DFT results

r2SCAN run on tetragonal Hf2FePt (P4/mmm) finished: interband ε2 (3 eV) = 12, interband ε2 (5 eV) = 10
r2SCAN run on orthorhombic Co2Pd2Pt (Immm) finished: interband ε2 (3 eV) = 13, interband ε2 (5 eV) = 5.6
r2SCAN run on cubic ScRhPtAl (F-43m) finished: interband ε2 (0.5 eV) = 8.9, interband ε2 (0.75 eV) = 7.4, interband ε2 (1 eV) = 14, interband ε2 (1.25 eV) = 24, interband ε2 (1.5 eV) = 17, interband ε2 (2 eV) = 8.9
r2SCAN run on tetragonal MgHfRhIn (P4mm) finished: interband ε2 (0.5 eV) = 38, interband ε2 (0.75 eV) = 42, interband ε2 (1 eV) = 35, interband ε2 (1.25 eV) = 28, interband ε2 (1.5 eV) = 24, interband ε2 (2 eV) = 28
r2SCAN run on tetragonal Ca2Pd4AlGe3 (P-4m2) finished: interband ε2 (0.5 eV) = 90, interband ε2 (0.75 eV) = 53, interband ε2 (1 eV) = 27, interband ε2 (1.25 eV) = 21, interband ε2 (1.5 eV) = 17, interband ε2 (2 eV) = 12
r2SCAN run on monoclinic MgAg2Au8 (C2/m) finished: interband ε2 (3 eV) = 6.8, interband ε2 (5 eV) = 4.3
r2SCAN+rVV10 run on rhombohedral NiAu2Bi4 (R-3m) finished: interband ε2 (3 eV) = 12, interband ε2 (5 eV) = 4.3
r2SCAN run on hexagonal Sc5Pt9Si7 (P-6) finished: interband ε2 (0.5 eV) = 21, interband ε2 (0.75 eV) = 16, interband ε2 (1 eV) = 16, interband ε2 (1.25 eV) = 23, interband ε2 (1.5 eV) = 22, interband ε2 (2 eV) = 24
r2SCAN run on orthorhombic MgGaSn2 (Cmmm) finished: interband ε2 (0.5 eV) = 91, interband ε2 (0.75 eV) = 88, interband ε2 (1 eV) = 60, interband ε2 (1.25 eV) = 49, interband ε2 (1.5 eV) = 34, interband ε2 (2 eV) = 17
r2SCAN run on Ti3RhP2 (P-4m2) finished: interband ε2 (0.5 eV) = 68, interband ε2 (0.75 eV) = 46, interband ε2 (1 eV) = 43, interband ε2 (1.25 eV) = 41, interband ε2 (1.5 eV) = 30, interband ε2 (2 eV) = 24
r2SCAN run on orthorhombic Sr2NiRhSn4 (Amm2) finished: interband ε2 (0.5 eV) = 46, interband ε2 (0.75 eV) = 23, interband ε2 (1 eV) = 25, interband ε2 (1.25 eV) = 17, interband ε2 (1.5 eV) = 13, interband ε2 (2 eV) = 11
r2SCAN run on orthorhombic FeCoAlB2 (Amm2) finished: interband ε2 (0.5 eV) = 28, interband ε2 (0.75 eV) = 28, interband ε2 (1 eV) = 18, interband ε2 (1.25 eV) = 14, interband ε2 (1.5 eV) = 14, interband ε2 (2 eV) = 15